Calculated properties

We ran r2SCAN+rVV10 on the reaction SiHCl3(g) → SiCl3* + H* (dissociative adsorption) at two neighbouring atoms of a step's edge (bare Si and bare Si) on otherwise hydrogen-covered (0001̄) face of 4H-SiC with bilayer steps (2.62 nm² cell) (remark: a structure isn't fully relaxed; its electronic state is in doubt) and found that its QTAIM (Bader) charge of the reacting H atom at the transition state is -0.56 e.
We ran r2SCAN+rVV10 on the reaction O-H* + RuO4 → O-RuO3(OH)* at a full inhibitor layer of pivalic acid (bound by tBuCOOH + OH* → C5H9O2* + H2O; 2.8 per nm²), less one molecule per cell, on amorphous SiO₂ with 4.1×10¹⁴ OH/cm² (1.45 nm² cell) (remark: one patch of a glass that a learned potential made; the slab has a lower form) and found that its partial charge of the reacting H atom at the transition state from Bader analysis is 0.65 e and its partial charge of the reacting Ru atom at the transition state from Bader analysis is 2.43 e.
When the reaction O-H* + Hf(MeCp)2Me(OMe) → O-Hf(MeCp)2(OMe)* + CH4 (Hf(MeCp)2Me(OMe) = methoxo(methyl)bis(methylcyclopentadienyl)hafnium) on β-Si3N4(0001) with 6.0 OH and 6.0 NH per nm² (1.50 nm² cell) is calculated with r2SCAN+rVV10 (remark: the slab has a lower form), the partial charge of the reacting H atom at the transition state from Bader analysis is 0.45 e, the partial charge of the reacting Hf atom at the transition state from Bader analysis is 2.30 e and the partial charge of the reacting C atom at the transition state from Bader analysis is -0.50 e.
We ran r2SCAN+rVV10 on the reaction Hf(NMe2)4 → HfC8H24N4(H)* (in which the surface's O-H bond parts, with what it took from the surface in brackets; Hf(NMe2)4 = tetrakis(dimethylamido)hafnium) at a full inhibitor layer of 2,2,6,6-tetramethyl-3,5-heptanedione (enol) (bound by Hthd + OH* → C11H19O2* + H2O; 1.7 per nm²), less one molecule per cell, on amorphous HfO₂ with 6.7×10¹⁴ OH/cm² (1.19 nm² cell) (remark: one patch of a glass that a learned potential made) and found that its partial charge of the reacting H atom at the transition state from Bader analysis is 0.56 e.
When the reaction OH* + H* → H2O(g) (recombinative desorption) at two neighbouring top atoms (Ga-OH and Ga-H) on GaN(0001) surface with spectator H adatoms away from the reaction site (H on three top atoms in four, 1.05 nm² cell) is calculated with r2SCAN+rVV10, the QTAIM (Bader) charge of the reacting H atom at the transition state is 0.31 e and the QTAIM (Bader) charge of the reacting O atom at the transition state is -1.18 e.
When the reaction C5H13O3Si* + H* → C5H14O3Si at a full inhibitor layer of trimethoxy(propyl)silane (bound by Si(nPr)(OMe)3 + H* → SiC5H13O2* + CH4O; 2.0 per nm²) on amorphous TiO₂ with 4.1×10¹⁴ OH/cm² (1.46 nm² cell) is calculated with r2SCAN+rVV10 (remark: one patch of a glass that a learned potential made), the partial charge of the reacting H atom at the transition state from Bader analysis is 0.65 e.
When the reaction O-H* + HfCl4 → O-HfCl3* + HCl (first ligand exchange) on GaAs(110) passivated with OH on Ga and H on As, one on each top-layer atom (1.35 nm² cell) is calculated with r2SCAN+rVV10, the QTAIM (Bader) charge of the reacting H atom at the transition state is 0.47 e, the QTAIM (Bader) charge of the reacting Hf atom at the transition state is 2.54 e and the QTAIM (Bader) charge of the reacting Cl atom at the transition state is -0.56 e.
When the reaction PhCOOH → C7H5O2* + H* (by O-H scission; PhCOOH = benzoic acid) on bare tungsten(110) (1.13 nm² cell) is calculated with r2SCAN+rVV10, the partial charge of the reacting H atom at the transition state from Bader analysis is 0.17 e.
When the reaction [C4H9O3P]H* + Ru(EtCp)2 → [C4H9O3P]Ru(EtCp)* + EtCpH (Ru(EtCp)2 = bis(ethylcyclopentadienyl)ruthenium) at a full inhibitor layer of butylphosphonic acid (bound by BuPO3H2 + OH* → PC4H10O3* + H2O; 5.4 per nm²), less one molecule per cell, on amorphous Al₂O₃ with 7.2×10¹⁴ OH/cm² (1.11 nm² cell) is calculated with r2SCAN+rVV10 (remark: one patch of a glass that a learned potential made; the reference layer relaxed to a lower form; the slab has a lower form), the partial charge of the reacting H atom at the transition state from Bader analysis is 0.44 e, the partial charge of the reacting Ru atom at the transition state from Bader analysis is 0.81 e and the partial charge of the reacting C atom at the transition state from Bader analysis is -0.18 e.
When the reaction O-H* + GaMe3 → O-GaMe2* + CH4 (first ligand exchange) on hydroxylated monoclinic ZrO2(-111), with 2.3 terminal OH, 2.3 bridging OH and 2.3 H2O per nm² (1.33 nm² cell) is calculated with r2SCAN+rVV10, the QTAIM (Bader) charge of the reacting H atom at the transition state is 0.45 e, the QTAIM (Bader) charge of the reacting Ga atom at the transition state is 1.48 e and the QTAIM (Bader) charge of the reacting C atom at the transition state is -0.49 e.
We ran r2SCAN+rVV10 on the reaction OH* + Hacac → acac* + H2O (Hacac = acetylacetone (enol)) on native oxide of tungsten, modeled as amorphous WO₃ with 4.1 OH per nm² (1.46 nm² cell) (remark: one patch of a glass that a learned potential made) and found that its partial charge of the reacting H atom at the transition state from Bader analysis is 0.67 e.
When the reaction O-H* + Ga(NMe2)3 → O-Ga(NMe2)2* + HNMe2 (first ligand exchange) on hydroxylated wurtzite ZnO(0001) (5.6 bridging OH nm⁻²) (1.08 nm² cell) is calculated with r2SCAN+rVV10 (remark: the polar slab has an unscreened field), the QTAIM (Bader) charge of the reacting H atom at the transition state is 0.60 e, the QTAIM (Bader) charge of the reacting Ga atom at the transition state is 1.81 e and the QTAIM (Bader) charge of the reacting N atom at the transition state is -1.14 e.
When the reaction C5H5* + H* → CpH (ligand's removal by adsorbed hydrogen; following CpH → C5H5* + H*) on adsorbate-free Mo(110) (1.12 nm² cell) is calculated with r2SCAN+rVV10, the QTAIM (Bader) charge of the reacting H atom at the transition state is -0.18 e.
We ran r2SCAN+rVV10 on the reaction N-H* + SiMe3(NMe2) → N-SiMe3* + HNMe2 (SiMe3(NMe2) = (dimethylamino)trimethylsilane) on TiN(111):NH (one NH in each N site of the next layer to grow) (0.93 nm² cell) and found that its partial charge of the reacting H atom at the transition state from Bader analysis is 0.47 e and its partial charge of the reacting Si atom at the transition state from Bader analysis is 2.84 e.
We ran r2SCAN+rVV10 on the reaction O-H* + ZnCl2 → O-ZnCl* + HCl (first ligand exchange) on rutile SnO₂(110), hydroxylated with 4.7 terminal OH/nm² and 4.7 bridging OH/nm² (1.29 nm² cell) (remark: sensitive to the slab's thickness) and found that its QTAIM (Bader) charge of the reacting H atom at the transition state is 0.45 e, its QTAIM (Bader) charge of the reacting Zn atom at the transition state is 1.26 e and its QTAIM (Bader) charge of the reacting Cl atom at the transition state is -0.44 e.
When the reaction O-H* + AlMe2(OiPr) → O-AlMe(OiPr)* + CH4 (first ligand exchange) on a-Ta₂O₅ surface, OH coverage 4.7 nm⁻² (1.27 nm² cell) is calculated with r2SCAN+rVV10 (remark: one patch of a glass that a learned potential made; the saddle covers only part of the step), the QTAIM (Bader) charge of the reacting H atom at the transition state is 0.48 e, the QTAIM (Bader) charge of the reacting Al atom at the transition state is 2.49 e and the QTAIM (Bader) charge of the reacting C atom at the transition state is -0.68 e.
We ran r2SCAN+rVV10 on the reaction O-H* + InEt3 → O-InEt2* + C2H6 (first ligand exchange) on β-Ga₂O₃(010), hydroxylated, terminal OH 5.8 nm⁻², bridging OH 5.8 nm⁻² (1.37 nm² cell) and found that its QTAIM (Bader) charge of the reacting H atom at the transition state is 0.47 e, its QTAIM (Bader) charge of the reacting In atom at the transition state is 1.35 e and its QTAIM (Bader) charge of the reacting C atom at the transition state is -0.39 e.
When the reaction N-H* + SiMe3(NMe2) → N-SiMe3* + HNMe2 (SiMe3(NMe2) = (dimethylamino)trimethylsilane) on amorphous Si2N2O with 1.7 NH2, 3.4 OH and 3.4 NH per nm² (1.18 nm² cell) is calculated with r2SCAN+rVV10 (remark: one patch of a glass that a learned potential made; the slab has a lower form), the partial charge of the reacting H atom at the transition state from Bader analysis is 0.45 e and the partial charge of the reacting Si atom at the transition state from Bader analysis is 2.93 e.
When the etch step *Cu + *H → CuH(g) (the Cu is an adatom, and takes H from the terrace) on Cu(111) with 1.1 H per nm² on its terrace (0.88 nm² cell) is calculated with r2SCAN+rVV10, the TS Bader partial charge on the reacting H atom is -0.29 e.
We ran r2SCAN+rVV10 on the reaction O-H* + Mo(cht)(CO)3 → O-Mo(CO)3(cht·H)* (Mo(cht)(CO)3 = tricarbonyl(cycloheptatriene)molybdenum) on a-MoO₃ surface (4.1 OH nm⁻²) representing the native oxide of molybdenum (1.46 nm² cell) (remark: its electronic state is in doubt; one patch of a glass that a learned potential made) and found that its partial charge of the reacting H atom at the transition state from Bader analysis is 0.42 e, its partial charge of the reacting Mo atom at the transition state from Bader analysis is 1.53 e and its partial charge of the reacting C atom at the transition state from Bader analysis is -0.15 e.
When the reaction CH3* + H* → CH4(g) (recombinative desorption) at two neighbouring top atoms (Ga-CH3 and Ga-H) on otherwise H-covered In0.25Ga0.75N(0001) (H on three top atoms in four, 1.11 nm² cell) is calculated with r2SCAN+rVV10 (remark: one random arrangement of the alloy), the QTAIM (Bader) charge of the reacting H atom at the transition state is 0.07 e and the QTAIM (Bader) charge of the reacting C atom at the transition state is -0.42 e.